DFT results

Task: estimate the DFT (r2SCAN) result for InGa<sub>2</sub>Sn<sub>2</sub> (P4/mbm).
Answer: unscreened Drude plasma frequency ħω_p 7.78 eV, minimum unscreened plasma energy over polarizations 6.79 eV, lowest plasmon energy 12.78 eV, plasmonic quality factor −ε<sub>1</sub>/ε<sub>2</sub> at 633 nm 1.6, solar absorptance of an opaque sample 14 % and visible light transmittance of a 10 nm film 10 %

Q: What does DFT (r2SCAN) give for LaIrGeN (P4/nmm)?
A: The unscreened Drude plasma frequency ħω_p is 3.44 eV, the minimum unscreened plasma energy over polarizations is 3.33 eV, the lowest plasmon energy is 0.94 eV, the threshold photon energy ħω_ib for interband absorption is 1.25 eV, the energy width of the transparent range above the plasmon is 0.31 eV and the solar absorptance of an opaque sample is 64 %.

Task: estimate the r2SCAN+rVV10 result for HfPSe (P4/nmm).
Answer: unscreened Drude plasma frequency ħω_p 4.80 eV, minimum unscreened plasma energy over polarizations 1.45 eV, lowest plasmon energy 20.12 eV, solar absorptance of an opaque sample 55 %, visible light transmittance of a 10 nm film 52 % and width of the hyperbolic region 0.70 eV

Q: What does r2SCAN+rVV10 give for ErHCl (R-3m)?
A: The unscreened Drude plasma frequency ħω_p is 1.61 eV, the minimum unscreened plasma energy over polarizations is 0.44 eV, the lowest plasmon energy is 3.87 eV, the threshold photon energy ħω_ib for interband absorption is 0.43 eV, the energy width of the transparent range above the plasmon is 2.10 eV and the solar absorptance of an opaque sample is 72 %.

Task: estimate the DFT (r2SCAN) result for IrCu5Zn6 (Cmmm).
Answer: unscreened Drude plasma frequency ħω_p 5.71 eV, minimum unscreened plasma energy over polarizations 5.16 eV, lowest plasmon energy 13.78 eV, plasmonic quality factor −ε<sub>1</sub>/ε<sub>2</sub> at 633 nm 1.2, solar absorptance of an opaque sample 27 % and visible light transmittance of a 10 nm film 34 %

Q: What does DFT (r2SCAN) give for NiCu<sub>2</sub>P (R3m)?
A: The unscreened Drude plasma frequency ħω_p is 5.25 eV, the minimum unscreened plasma energy over polarizations is 2.87 eV, the lowest plasmon energy is 18.35 eV, the solar absorptance of an opaque sample is 43 %, the visible light transmittance of a 10 nm film is 30 % and the width of the hyperbolic region is 0.00 eV.

Q: What does DFT (r2SCAN) give for YHfAu4 (P4/mmm)?
A: The unscreened Drude plasma frequency ħω_p is 3.86 eV, the minimum unscreened plasma energy over polarizations is 2.36 eV, the lowest plasmon energy is 11.16 eV, the solar absorptance of an opaque sample is 50 %, the visible light transmittance of a 10 nm film is 23 % and the width of the hyperbolic region is 0.00 eV.

Q: What does DFT (r2SCAN) give for Ni3PtGa4 (R3)?
A: The unscreened Drude plasma frequency ħω_p is 3.17 eV, the lowest plasmon energy is 17.68 eV, the solar absorptance of an opaque sample is 45 %, the visible light transmittance of a 10 nm film is 20 %, the width of the hyperbolic region is 0.00 eV and the average imaginary part of the interband relative permittivity (800–2500 nm) is 37.

Task: estimate the DFT (r2SCAN) result for Sr<sub>5</sub>Ag<sub>2</sub>Au (I4/mcm).
Answer: unscreened Drude plasma frequency ħω_p 2.34 eV, minimum unscreened plasma energy over polarizations 2.24 eV, lowest plasmon energy 3.94 eV, energy width of the transparent range above the plasmon 0.00 eV, plasmonic quality factor −ε<sub>1</sub>/ε<sub>2</sub> at 633 nm 1.1 and solar absorptance of an opaque sample 33 %

Task: estimate the DFT (r2SCAN) result for MnNi<sub>2</sub>InN (P4/mmm).
Answer: unscreened Drude plasma frequency ħω_p 3.24 eV, lowest plasmon energy 14.44 eV, solar absorptance of an opaque sample 50 %, visible light transmittance of a 10 nm film 30 %, width of the hyperbolic region 0.00 eV and average imaginary part of the interband relative permittivity (800–2500 nm) 24

Task: estimate the DFT (r2SCAN) result for TaNb3Ru4 (P4/mmm).
Answer: unscreened Drude plasma frequency ħω_p 5.52 eV, minimum unscreened plasma energy over polarizations 5.02 eV, lowest plasmon energy 10.36 eV, solar absorptance of an opaque sample 39 %, visible light transmittance of a 10 nm film 16 % and width of the hyperbolic region 0.00 eV

Task: estimate the r2SCAN+rVV10 result for SrCa<sub>3</sub>Ni (Pmn2<sub>1</sub>).
Answer: unscreened Drude plasma frequency ħω_p 2.18 eV, minimum unscreened plasma energy over polarizations 1.94 eV, lowest plasmon energy 5.02 eV, plasmonic quality factor −ε<sub>1</sub>/ε<sub>2</sub> at 633 nm 1.2, solar absorptance of an opaque sample 32 % and visible light transmittance of a 10 nm film 50 %

Task: estimate the DFT (r2SCAN) result for TaCuTe₂ (P2₁/m, #11).
Answer: unscreened Drude plasma frequency ħω_p 2.14 eV, minimum unscreened plasma energy over polarizations 1.53 eV, lowest plasmon energy 18.31 eV, solar absorptance of an opaque sample 62 %, visible light transmittance of a 10 nm film 37 % and width of the hyperbolic region 0.00 eV

Task: estimate the DFT (r2SCAN) result for MnAl2 (Cmcm).
Answer: unscreened Drude plasma frequency ħω_p 3.48 eV, minimum unscreened plasma energy over polarizations 2.16 eV, lowest plasmon energy 17.45 eV, plasmonic quality factor −ε<sub>1</sub>/ε<sub>2</sub> at 633 nm 0.07, solar absorptance of an opaque sample 40 % and visible light transmittance of a 10 nm film 19 %

Task: estimate the DFT (r2SCAN) result for Zr2Rh2Au (P4/mbm).
Answer: unscreened Drude plasma frequency ħω_p 3.69 eV, minimum unscreened plasma energy over polarizations 3.59 eV, lowest plasmon energy 12.05 eV, solar absorptance of an opaque sample 43 %, visible light transmittance of a 10 nm film 27 % and width of the hyperbolic region 0.00 eV

Task: estimate the DFT (r2SCAN) result for Y<sub>3</sub>Ga<sub>2</sub>Si<sub>2</sub> (C2/m).
Answer: unscreened Drude plasma frequency ħω_p 3.29 eV, minimum unscreened plasma energy over polarizations 2.41 eV, lowest plasmon energy 14.57 eV, solar absorptance of an opaque sample 52 %, visible light transmittance of a 10 nm film 29 % and width of the hyperbolic region 0.00 eV

Q: What does DFT (r2SCAN) give for La2YRh4As3 (P-4m2)?
A: The unscreened Drude plasma frequency ħω_p is 1.92 eV, the minimum unscreened plasma energy over polarizations is 1.43 eV, the lowest plasmon energy is 13.75 eV, the solar absorptance of an opaque sample is 51 %, the visible light transmittance of a 10 nm film is 22 % and the width of the hyperbolic region is 0.00 eV.

Task: estimate the DFT (r2SCAN) result for Sr<sub>3</sub>Pt<sub>4</sub>Zn<sub>4</sub> (Immm).
Answer: unscreened Drude plasma frequency ħω_p 3.95 eV, minimum unscreened plasma energy over polarizations 3.58 eV, lowest plasmon energy 6.80 eV, plasmonic quality factor −ε<sub>1</sub>/ε<sub>2</sub> at 633 nm 0.20, solar absorptance of an opaque sample 43 % and visible light transmittance of a 10 nm film 33 %

Q: What does DFT (r2SCAN) give for Y<sub>2</sub>Pt<sub>4</sub>CuAl<sub>3</sub> (P-4m2)?
A: The unscreened Drude plasma frequency ħω_p is 4.19 eV, the minimum unscreened plasma energy over polarizations is 3.11 eV, the lowest plasmon energy is 15.74 eV, the plasmonic quality factor −ε<sub>1</sub>/ε<sub>2</sub> at 633 nm is 0.55, the solar absorptance of an opaque sample is 37 % and the visible light transmittance of a 10 nm film is 33 %.

Q: What does DFT (r2SCAN) give for HfTi<sub>3</sub>Bi<sub>2</sub>As<sub>2</sub> (P3m1)?
A: The unscreened Drude plasma frequency ħω_p is 2.10 eV, the minimum unscreened plasma energy over polarizations is 1.91 eV, the lowest plasmon energy is 18.02 eV, the solar absorptance of an opaque sample is 47 %, the visible light transmittance of a 10 nm film is 24 % and the width of the hyperbolic region is 0.00 eV.

Task: estimate the DFT (r2SCAN) result for Sc<sub>2</sub>PtGe (P2<sub>1</sub>/m).
Answer: unscreened Drude plasma frequency ħω_p 2.08 eV, minimum unscreened plasma energy over polarizations 0.81 eV, lowest plasmon energy 13.84 eV, solar absorptance of an opaque sample 45 %, visible light transmittance of a 10 nm film 26 % and width of the hyperbolic region 0.00 eV

Q: What does DFT (r2SCAN) give for Sr<sub>2</sub>PdSn<sub>3</sub> (Cm)?
A: The unscreened Drude plasma frequency ħω_p is 2.65 eV, the minimum unscreened plasma energy over polarizations is 2.15 eV, the lowest plasmon energy is 11.86 eV, the solar absorptance of an opaque sample is 46 %, the visible light transmittance of a 10 nm film is 22 % and the width of the hyperbolic region is 0.00 eV.

Task: estimate the DFT (r2SCAN) result for Zn<sub>3</sub>Al<sub>13</sub> (Amm2).
Answer: unscreened Drude plasma frequency ħω_p 9.95 eV, minimum unscreened plasma energy over polarizations 9.86 eV, lowest plasmon energy 15.76 eV, plasmonic quality factor −ε<sub>1</sub>/ε<sub>2</sub> at 633 nm 1.3, solar absorptance of an opaque sample 10 % and visible light transmittance of a 10 nm film 7 %

Task: estimate the DFT (r2SCAN) result for Ta<sub>6</sub>Nb<sub>5</sub>Sb (Immm).
Answer: unscreened Drude plasma frequency ħω_p 3.12 eV, minimum unscreened plasma energy over polarizations 2.99 eV, lowest plasmon energy 21.06 eV, plasmonic quality factor −ε<sub>1</sub>/ε<sub>2</sub> at 633 nm 0.18, solar absorptance of an opaque sample 36 % and visible light transmittance of a 10 nm film 25 %